DFT results

H3PO4-aided reaction of Si(NHSiH3)(NH2)2-NH2 (SiN cluster model) with liquid water to break the Si-N bond, associative attack at 1 molar etchant, with 3 more water molecules included explicitly by ωB97M-V/C-PCM//B3LYP-D4 (remark: this method missed its lab check) => complexation free energy at 25 °C (reactant complex minus separated reactants) -4.9 kJ/mol, Gibbs free energy change at 25 °C from the separated reactants to transition state 1 (Si-O bond-forming step) 21.7 kJ/mol, Gibbs free energy of the first intermediate (adduct) relative to the separated reactants at 25 °C 2.3 kJ/mol, ΔG(separated reactants → adduct Int2) at 25 °C -41.3 kJ/mol, Gibbs energy ΔG of the Si–N bond-breaking transition state TS3 at 25 °C referenced to infinitely separated reactants -21.3 kJ/mol, free energy of the product complex with respect to the isolated reactants at 25 °C -52.6 kJ/mol
bond-cleaving attack of water, assisted by F⁻, on the Si–N bond of the Si3N4 cluster model Si(NH2)2(OH)-NHSiH3 in the aqueous phase, associative attack at 1 molar etchant, with 3 more water molecules included explicitly by r²SCAN-D4/SMD//B3LYP-D4 (remark: this method missed its lab check) => complexation free energy at 25 °C (reactant complex minus separated reactants) 7.1 kJ/mol, Gibbs free energy change at 25 °C from the separated reactants to transition state 1 (Si-O bond-forming step) 66.4 kJ/mol, Gibbs free energy of the first intermediate (adduct) relative to the separated reactants at 25 °C 48.0 kJ/mol, ΔG(separated reactants → TS2) at 25 °C with 2 H transfers in TS2 44.5 kJ/mol, ΔG(separated reactants → adduct Int2) at 25 °C -5.5 kJ/mol, Gibbs energy of the third reaction intermediate (adduct) minus the summed Gibbs energies of the individual reactants at 25 °C 39.4 kJ/mol
aqueous Si-O scission with the HF/H3O⁺ pair as the etchant (Si(OH)3-OSi(OH)3 cluster for SiO2), 3 more waters included explicitly, 1 mol dm⁻³ etchant with its components already associated, proceeds associatively by DLPNO-CCSD(T)/CBS//B3LYP-D4 plus ωB97M-V/SMD solvation (remark: this method missed its lab check) => complexation free energy at 25 °C (reactant complex minus separated reactants) 18.8 kJ/mol, free energy of activation from the separated reactants to the first transition state at 25 °C (Si–F bond formation with 2 hydrogen transfers) 66.4 kJ/mol, Gibbs free energy of the first intermediate (adduct) relative to the separated reactants at 25 °C 15.4 kJ/mol, ΔG(separated reactants → TS2) at 25 °C with 2 H transfers in TS2 49.0 kJ/mol, ΔG(separated reactants → adduct Int2) at 25 °C 35.3 kJ/mol, ΔG(TS3, H transfer) vs. separated reactants at 25 °C 41.9 kJ/mol
cleavage of the B–O bond by HF in water for the B(OH)2-OB(OH)2 cluster model of B2O3, associative attack at 1 molar etchant, with 3 more water molecules included explicitly by r²SCAN-D4/SMD//B3LYP-D4 (remark: this method missed its lab check) => complexation free energy at 25 °C (reactant complex minus separated reactants) 14.6 kJ/mol, G_rel of the B–F bond-forming, H-transfer transition state TS1 (25 °C, zero at separated reactants) 41.8 kJ/mol, Gibbs free energy of the first intermediate (adduct) relative to the separated reactants at 25 °C 12.8 kJ/mol, ΔG(separated reactants → adduct Int2) at 25 °C 26.8 kJ/mol, Gibbs energy ΔG of the B–O bond-breaking transition state TS3 at 25 °C referenced to infinitely separated reactants 30.9 kJ/mol, free energy of the product complex with respect to the isolated reactants at 25 °C 11.5 kJ/mol
oxidation of GeH3–SnH3 (GeSn model cluster) at the Ge–Sn bond by CH3COOOH(aq), concerted oxidation with 3 additional explicit waters, etchant concentration 1 mol L⁻¹ by LC-ωPBE-D3(BJ)/SMD//B3LYP-D4 (remark: this method missed its lab check) => complexation free energy at 25 °C (reactant complex minus separated reactants) 20.7 kJ/mol, Gibbs energy at 25 °C of the activated complex (forming Ge···O and Sn···O, breaking Ge···Sn and O···O) minus that of the isolated reactants 163.6 kJ/mol, free energy of the product complex with respect to the isolated reactants at 25 °C -348.5 kJ/mol
Si-Si bond cleavage by aqueous HF in the SiH2(OH)-Si(SiH3)2GeH3 cluster model of SiGe, associative attack at 1 molar etchant, with 3 more water molecules included explicitly by PBE0-D3(BJ)/SMD//B3LYP-D4 (remark: this method missed its lab check) => complexation free energy at 25 °C (reactant complex minus separated reactants) 17.0 kJ/mol, free energy of activation from the separated reactants to the first transition state at 25 °C (Si–F bond formation with 2 hydrogen transfers) 55.3 kJ/mol, Gibbs free energy of the first intermediate (adduct) relative to the separated reactants at 25 °C 49.3 kJ/mol, ΔG_TS2 (Si-Si breaking, T = 25 °C, relative to the free reactants) 60.5 kJ/mol, ΔG(IM2) relative to isolated reactants (bond cleaved, new group on central atom, T = 25 °C) 48.2 kJ/mol, free energy of the product complex with respect to the isolated reactants at 25 °C -61.5 kJ/mol
aqueous cleavage of the Si-N bond of Si(NH2)3-NH2 (a cluster model of silicon nitride) by water (helped by acetic acid), associative attack at 1 molar etchant, with 3 more water molecules included explicitly by PBE0-D3(BJ)/SMD//B3LYP-D4 (remark: this method missed its lab check) => complexation free energy at 25 °C (reactant complex minus separated reactants) -12.0 kJ/mol, Gibbs free energy change at 25 °C from the separated reactants to transition state 1 (Si-O bond-forming step) 18.5 kJ/mol, Gibbs free energy of the first intermediate (adduct) relative to the separated reactants at 25 °C -12.6 kJ/mol, ΔG(separated reactants → adduct Int2) at 25 °C -16.7 kJ/mol, Gibbs energy of the third reaction intermediate (adduct) minus the summed Gibbs energies of the individual reactants at 25 °C -23.6 kJ/mol, ΔG(TS3, H transfer) vs. separated reactants at 25 °C -17.0 kJ/mol
OH⁻-induced Si–O bond scission in Si(OSiH3)2(CH3)–OSiH3 (low-k OSG cluster model) in aqueous solution, associative attack at 1 molar etchant, with 3 more water molecules included explicitly by ωB97M-V/C-PCM//B3LYP-D4 (remark: this method missed its lab check) => complexation free energy at 25 °C (reactant complex minus separated reactants) 47.2 kJ/mol, Gibbs free energy change at 25 °C from the separated reactants to transition state 1 (Si-O bond-forming step) 54.4 kJ/mol, ΔG of the adduct intermediate with respect to the separate reactants at 25 °C 20.9 kJ/mol, Gibbs free energy change ΔG on going from the separated reactants to the second TS (Si–O scission) at 25 °C 36.2 kJ/mol, free energy of the product complex with respect to the isolated reactants at 25 °C -4.5 kJ/mol
the aqueous cleavage of the Si-H bond of Si(OH)3-H by OH⁻, 3 further explicit waters, etchant at 1 mol/L, associative path by ωB97M-V/C-PCM//B3LYP-D4 (remark: this method missed its lab check) => complexation free energy at 25 °C (reactant complex minus separated reactants) -12.0 kJ/mol, Gibbs free energy change at 25 °C from the separated reactants to transition state 1 (Si-O bond-forming step) 31.2 kJ/mol, Gibbs free energy of the first intermediate (adduct) relative to the separated reactants at 25 °C 5.7 kJ/mol, Gibbs free energy change ΔG on going from the separated reactants to the second TS (Si–H scission) at 25 °C 34.4 kJ/mol, ΔG(IM2) relative to isolated reactants (bond cleaved, new group on central atom, T = 25 °C) -4.4 kJ/mol, ΔG(TS3, H transfer) vs. separated reactants at 25 °C 3.4 kJ/mol
aqueous cleavage of the Ga-O bond of Ga(OH)2(H2O)-OSn(OH)3 (a cluster model of an oxide of In, Ga, Zn or Sn, such as IGZO or ITO) by OH⁻, extra explicit H2O: 3, etchant: 1 mol/L, reaction type: hydrolysis by LC-ωPBE-D3(BJ)/SMD//B3LYP-D4 (remark: this method missed its lab check; includes the metal's uptake of water; the metal may hold too few waters; forms with a further bridge, which can be much lower, were left out) => complexation free energy at 25 °C (reactant complex minus separated reactants) -106.7 kJ/mol, ΔG(separated reactants → TS) at 25 °C for Ga–O rupture -83.0 kJ/mol, free energy of the product complex with respect to the isolated reactants at 25 °C -86.3 kJ/mol
aqueous oxidation of the Ge-Si bond of GeH-Si at a corner of a ten-atom cage cut from silicon and capped with H, as on a (111) face, with Si elsewhere (a cluster model of SiGe) by H2O2, extra explicit H2O: 3, etchant: 1 mol/L, reaction type: multistep oxidation by LC-ωPBE-D3(BJ)/SMD//B3LYP-D4 (remark: this method missed its lab check) => complexation free energy at 25 °C (reactant complex minus separated reactants) 24.7 kJ/mol, ΔG(INT) vs. separated reactants (bond intact, 25 °C) 107.1 kJ/mol, Gibbs energy of the second transition state relative to the separated reactants (Ge-O forms, Ge-Si breaks, O-O breaks and 2 H transfers, 25 °C) 146.4 kJ/mol, free energy of the product complex with respect to the isolated reactants at 25 °C -368.1 kJ/mol
the aqueous cleavage of the Si-Br bond of SiH2(SiH3)-Br (a cluster model of silicon after a halogen's etch) by HF, 3 further explicit waters, etchant at 1 mol/L, associative path by ωB97M-V/SMD//B3LYP-D4 (remark: this method missed its lab check) => complexation free energy at 25 °C (reactant complex minus separated reactants) 29.3 kJ/mol, ΔG of the adduct intermediate with respect to the separate reactants at 25 °C -1.7 kJ/mol, free energy of the product complex with respect to the isolated reactants at 25 °C -19.7 kJ/mol
aqueous cleavage of the Si-O bond of Si(OH)2-O in the ring Si(OH)2O(SiH2O)3 (a cluster model of SiO2) by water, 3 additional explicit water molecules, pure water, associative mechanism by r²SCAN-D4/SMD//B3LYP-D4 (remark: this method missed its lab check) => complexation free energy at 25 °C (reactant complex minus separated reactants) 7.8 kJ/mol, Gibbs free energy change at 25 °C from the separated reactants to transition state 1 (Si-O bond-forming step) 52.7 kJ/mol, Gibbs free energy of the first intermediate (adduct) relative to the separated reactants at 25 °C 49.4 kJ/mol, ΔG(separated reactants → adduct Int2) at 25 °C 75.1 kJ/mol, free energy of the product complex with respect to the isolated reactants at 25 °C 22.2 kJ/mol
aqueous cleavage of the Si-N bond of SiCl(OH)2-NHSiH3 (a cluster model of nitride with leftover Cl) by acid hydrolysis with H3O⁺, associative attack at 1 molar etchant, with 3 more water molecules included explicitly by DLPNO-CCSD(T)/CBS//B3LYP-D4 plus ωB97M-V/SMD solvation (remark: this method missed its lab check) => complexation free energy at 25 °C (reactant complex minus separated reactants) 39.0 kJ/mol, Gibbs free energy change at 25 °C from the separated reactants to transition state 1 (Si-O bond-forming step) 56.3 kJ/mol, Gibbs free energy of the first intermediate (adduct) relative to the separated reactants at 25 °C 32.0 kJ/mol, ΔG‡(TS2, H transfer) measured from the separated reactants at 25 °C 41.4 kJ/mol, ΔG(separated reactants → adduct Int2) at 25 °C 19.5 kJ/mol, Gibbs energy ΔG of the Si–N bond-breaking transition state TS3 at 25 °C referenced to infinitely separated reactants 45.1 kJ/mol
aqueous-phase Ge–H scission of GeF3-H by HF, associative attack at 1 molar etchant, with 3 more water molecules included explicitly by r²SCAN-D4/SMD//B3LYP-D4 (remark: this method missed its lab check) => complexation free energy at 25 °C (reactant complex minus separated reactants) 29.2 kJ/mol, Gibbs free energy of the first intermediate (adduct) relative to the separated reactants at 25 °C 8.6 kJ/mol, ΔG_TS2 (Ge-F bond forming + H transfer, T = 25 °C, relative to the free reactants) 46.9 kJ/mol, ΔG(separated reactants → adduct Int2) at 25 °C 0.0 kJ/mol, Gibbs energy of the third transition state relative to the separated reactants (Ge-H breaks and H transfer, 25 °C) 60.1 kJ/mol, free energy of the product complex with respect to the isolated reactants at 25 °C -38.7 kJ/mol
H3O⁺-assisted cleavage of the Si–N bond of Si(OH)3-NH2 (a Si3N4 model cluster) by HF in water, 3 more waters included explicitly, 1 mol dm⁻³ etchant with its components already associated, proceeds associatively by ωB97M-V/C-PCM//B3LYP-D4 (remark: this method missed its lab check) => complexation free energy at 25 °C (reactant complex minus separated reactants) -32.9 kJ/mol, G_rel of the Si–F bond-forming, H-transfer transition state TS1 (25 °C, zero at separated reactants) -20.9 kJ/mol, ΔG of the adduct intermediate with respect to the separate reactants at 25 °C -62.8 kJ/mol, ΔG(separated reactants → TS2) for Si–N bond cleavage with transfer of hydrogen at 25 °C -37.1 kJ/mol, free energy of the product complex with respect to the isolated reactants at 25 °C -123.2 kJ/mol
the aqueous cleavage of the Si-N bond of Si(OH)F2-NHSiH3 (a cluster model of silicon nitride) by HF with H3O⁺, 3 further explicit waters, etchant at 1 mol/L, its parts already together, associative path by LC-ωPBE-D3(BJ)/SMD//B3LYP-D4 (remark: this method missed its lab check) => complexation free energy at 25 °C (reactant complex minus separated reactants) 29.0 kJ/mol, free energy of activation from the separated reactants to the first transition state at 25 °C (Si–F bond formation with 2 hydrogen transfers) 52.8 kJ/mol, Gibbs free energy of the first intermediate (adduct) relative to the separated reactants at 25 °C 23.5 kJ/mol, ΔG(separated reactants → adduct Int2) at 25 °C -17.8 kJ/mol, free energy of the product complex with respect to the isolated reactants at 25 °C -48.1 kJ/mol
NH3-aided aqueous reaction of water with the SiO2 model cluster Si(OSiH3)F2-OSiH3 that breaks the Si–O bond, associative attack at 1 molar etchant, with 3 more water molecules included explicitly by ωB97M-V/SMD//B3LYP-D4 (remark: this method missed its lab check) => complexation free energy at 25 °C (reactant complex minus separated reactants) 29.1 kJ/mol, G_rel of the Si–O bond-forming, H-transfer transition state TS1 (25 °C, zero at separated reactants) 39.5 kJ/mol, ΔG of the adduct intermediate with respect to the separate reactants at 25 °C -16.0 kJ/mol, Gibbs free energy change ΔG on going from the separated reactants to the second TS (Si–O scission) at 25 °C 42.9 kJ/mol, free energy of the product complex with respect to the isolated reactants at 25 °C -10.1 kJ/mol
the aqueous cleavage of the Si-Si bond of Si(SiH3)(OH)2-SiH3 (a cluster model of silicon) by NH3, 3 further explicit waters, etchant at 1 mol/L, associative path by PBE0-D3(BJ)/SMD//B3LYP-D4 (remark: this method missed its lab check) => complexation free energy at 25 °C (reactant complex minus separated reactants) 5.7 kJ/mol, Gibbs free energy change at 25 °C from the separated reactants to transition state 1 (Si-N bond-forming step) 51.2 kJ/mol, Gibbs free energy of the first intermediate (adduct) relative to the separated reactants at 25 °C 47.0 kJ/mol, ΔG_TS2 (Si-Si breaking, T = 25 °C, relative to the free reactants) 88.8 kJ/mol, ΔG(IM2) relative to isolated reactants (bond cleaved, new group on central atom, T = 25 °C) 82.2 kJ/mol, ΔG(TS3, H transfer) vs. separated reactants at 25 °C 81.6 kJ/mol
reaction of HBr with Ge(OH)3–OSiH3 (model compound for oxidized SiGe) that cleaves the Ge–O linkage in aqueous solution, 3 more waters included explicitly, 1 mol dm⁻³ etchant with its components already associated, proceeds associatively by PBE0-D3(BJ)/SMD//B3LYP-D4 (remark: this method missed its lab check) => complexation free energy at 25 °C (reactant complex minus separated reactants) 11.6 kJ/mol, ΔG of the adduct intermediate with respect to the separate reactants at 25 °C 44.7 kJ/mol, Gibbs free energy change ΔG on going from the separated reactants to the second TS (Ge–O scission) at 25 °C 47.7 kJ/mol, free energy of the product complex with respect to the isolated reactants at 25 °C 21.1 kJ/mol
the aqueous cleavage of the Ga-P bond of GaCl2(H2O)-PH2 (a cluster model of GaP) by HCl, 3 further explicit waters, etchant at 1 mol/L, its parts already together, a path on which the metal first binds the new group by r²SCAN-D4/SMD//B3LYP-D4 (remark: this method missed its lab check; includes the metal's uptake of water; the metal may hold too few waters) => complexation free energy at 25 °C (reactant complex minus separated reactants) 6.8 kJ/mol, free energy of activation for step 1 (hydrogen transfer) relative to the separate reactants at 25 °C 22.1 kJ/mol, Gibbs energy of the first intermediate relative to the separated reactants (with the bond whole and no new group other than water on the metal, 25 °C) 5.1 kJ/mol, ΔG‡(TS2) with respect to the separated reactants for Ga–Cl bond formation at 25 °C 17.5 kJ/mol, free energy of intermediate 2, with the bond unbroken and a new non-aqua ligand on the metal centre, relative to the isolated reactants at 25 °C -14.3 kJ/mol, free energy of the product complex with respect to the isolated reactants at 25 °C -31.5 kJ/mol
silicon–chlorine bond cleavage by HF in aqueous media on a halogen-etched silicon surface modeled as a SiH(SiH3)2–Cl cluster, associative attack at 1 molar etchant, with 3 more water molecules included explicitly by PBE0-D3(BJ)/SMD//B3LYP-D4 (remark: this method missed its lab check) => complexation free energy at 25 °C (reactant complex minus separated reactants) 29.5 kJ/mol, free energy of activation from the separated reactants to the first transition state at 25 °C (Si–F bond formation with 2 hydrogen transfers) 37.0 kJ/mol, ΔG of the adduct intermediate with respect to the separate reactants at 25 °C 8.7 kJ/mol, free energy of the product complex with respect to the isolated reactants at 25 °C -3.1 kJ/mol
the aqueous oxidation of the Ge-Si bond of GeHF2-SiH3 (a cluster model of SiGe) by H2O2, 3 further explicit waters, etchant at 1 mol/L, multistep oxidation by ωB97M-V/SMD//B3LYP-D4 (remark: this method missed its lab check) => complexation free energy at 25 °C (reactant complex minus separated reactants) 20.4 kJ/mol, Gibbs free energy of the first intermediate (bond intact) relative to the separated reactants at 25 °C 47.3 kJ/mol, ΔG(separated reactants → intermediate 2) at 25 °C (bond cleavage with no replacement) 27.6 kJ/mol, Gibbs energy of the third transition state relative to the separated reactants (Ge-O forms, O-O breaks and H transfer, 25 °C) 85.4 kJ/mol, free energy of the product complex with respect to the isolated reactants at 25 °C -436.0 kJ/mol
aqueous oxidation of the Si-Si bond of Si(OSiH3)2(SiH3)-SiH3 (a cluster model of silicon under its native oxide) by H2O2, extra explicit H2O: 3, etchant: 1 mol/L, reaction type: multistep oxidation by PBE0-D3(BJ)/SMD//B3LYP-D4 (remark: this method missed its lab check) => complexation free energy at 25 °C (reactant complex minus separated reactants) 33.3 kJ/mol, ΔG of the adduct intermediate with respect to the separate reactants at 25 °C 70.2 kJ/mol, Gibbs free energy change from the separate reactants to transition state 2 (Si–O bond formation, Si–Si and O–O bond rupture, H transfer) at 25 °C 87.9 kJ/mol, free energy of the product complex with respect to the isolated reactants at 25 °C -494.8 kJ/mol